Computed values

CaCuIn5 [P4/mmm] by DFT-r2SCAN -> lightness (L*) 90, CIELAB a* -1, colour coordinate b* 4, chroma in the CIE L*a*b* colour space 4